Computed values

r2SCAN+rVV10 gives orthorhombic Mg₃Br₄Cl₂ (Imma) a magnetic moment of 0.00 Bohr magnetons per atom.

GGA-PBE gives tetragonal InCsI₄ (I4₁) a magnetic moment of 0.00 Bohr magnetons per atom.

r²SCAN gives cubic Sm₃CSb (Pm3̄m) (remark: 4f moments left out) a magnetic moment of 0.00 Bohr magnetons per atom.

r²SCAN predicts that YPd3B (Pm-3m) has a magnetic moment of 0.00 Bohr magnetons per atom.

r²SCAN predicts that orthorhombic In₄Pd₂Y₅ (Pbam) has a magnetic moment of 0.00 Bohr magnetons per atom.

GGA-PBEsol predicts that trigonal ZnRh₃Er₂ (P3̄m1) (remark: 4f moments left out) has a magnetic moment of 0.00 Bohr magnetons per atom.

r2SCAN+U predicts that RbVF3 (P63mc) has a magnetic moment of 0.00 Bohr magnetons per atom.

r²SCAN gives monoclinic Bi₆Cd₄Mg₅ (C2/m) a magnetic moment of 0.00 Bohr magnetons per atom.